Calculated properties

r2SCAN run on MgAlON in Pca2₁ finished: single-crystal elastic constant C44 = 77.5 GPa, single-crystal elastic constant C55 = 90.5 GPa, single-crystal elastic constant C66 = 74.6 GPa
r2SCAN run on Mg₆Co₁₆Si₇ in Fm3̄m finished: first-neighbor distance r(Co–Si) = 2.30 Å, first-neighbor distance r(Mg–Co) = 2.74 Å
r²SCAN+rVV10 run on RbLiCdS₂ in I4̄m2 finished: electron band mass = 0.28 mₑ
HSE06 run on MnSc₆O₁₂ in R3̄ finished: calculated minimum vertical gap between the valence and conduction bands = 1.34 eV
r2SCAN run on GdCrB4 in Pbam finished: electron occupation of the 2p subshell per boron atom = 2.5, band center ε_2p − EF of occupied B states = -4.27 eV
r2SCAN run on ZrPtSi in Pnma finished: real part of the dielectric function at 633 nm = 7.4, imaginary dielectric function ε2(633 nm) = 25
r2SCAN run on ordered TiMnFeGa₀.₅Al₀.₅ in P4̄m2 finished: incompressibility = 109 GPa
r2SCAN run on YCr6S8 in R-3 finished: Y-4d N(EF) per eV per Y atom = 0.070, Cr-3d N(EF) per eV per Cr atom = 0.30, S-3p N(EF) per eV per S atom = 0.063